Crystal & System & Theory & Remark & Result \\
\hline
amorphous SiO2 with 4.1 OH per nm² & tricarbonyl(trimethylenemethane)ruthenium adsorbed on a full inhibitor layer of benzoic acid (bound by PhCOOH + OH* → C7H5O2* + H2O; 3.4 per nm²), 1.45 nm² cell & r²SCAN+rVV10 & not checked against measurements; one patch of a glass that a learned potential made; the slab has a lower form & non-dissociative adsorption energy (negative if bound) -0.60 eV \\
TiN(111) ending in a complete oxygen layer at the would-be nitrogen sites, with every third O atom bonded to H & tetraisopropoxohafnium adsorbed, surface cell area 1.62 nm² & RPBE//r²SCAN+rVV10 & not checked against measurements & non-dissociative adsorption energy (negative if bound) -0.03 eV \\
amorphous HfO₂ surface with an OH density of 6.7 nm⁻² & reaction O-H* + HfCpCl3 → O-HfCl3* + CpH (HfCpCl3 = trichloro(cyclopentadienyl)hafnium) at a full inhibitor layer of butanethiol (bound by BuSH + OH* → C4H9S* + H2O; 3.3 per nm²), 1.19 nm² periodic slab, gas held at 10 Pa & transition-state theory on HSE06-D3(BJ)//r²SCAN+rVV10 & not checked against measurements; an unconfirmed saddle; one patch of a glass that a learned potential made; with estimated vibrations & log10 of the first-order rate constant for reaction of the adsorbed species, in s⁻¹, at 250 °C -8.9 \\
bare tungsten(110) & SiH3(NSi2H6) adsorbed on a full inhibitor layer of aniline (bound by aniline → C6H6N* + ½ H2; 2.7 per nm²), less one molecule per cell,, surface cell area 1.48 nm² & transition-state theory on r²SCAN+rVV10 & not checked against measurements; with estimated vibrations & Arrhenius desorption activation energy of the intact molecule at 250 °C 3.75 eV; log10 of the prefactor of molecular desorption in s⁻¹ at 250 °C 21.6; log10 of the molecular desorption rate constant in s⁻¹ at 150 °C -23.2; log10 of the molecular desorption rate constant in s⁻¹ at 250 °C -14.6; log10 of the molecular desorption rate constant in s⁻¹ at 350 °C -8.8 \\
bare ruthenium(0001) & reaction HfCp2Me2 → C12H15Hf* + H* (by C-H scission; HfCp2Me2 = bis(cyclopentadienyl)dimethylhafnium) at a full inhibitor layer of aniline (bound by aniline → C6H6N* + ½ H2; 1.9 per nm²), less one molecule per cell,, 1.57 nm² periodic slab, gas held at 10 Pa & transition-state theory on rev-vdW-DF2//r²SCAN+rVV10 & not checked against measurements; assumes that the H is carried off; with estimated vibrations & common logarithm of the net per-site reaction rate in s⁻¹ at 150 °C, competition from other reactions ignored 4.1; common logarithm of the net per-site reaction rate in s⁻¹ at 250 °C, competition from other reactions ignored 4.1; common logarithm of the net per-site reaction rate in s⁻¹ at 350 °C, competition from other reactions ignored 3.8 \\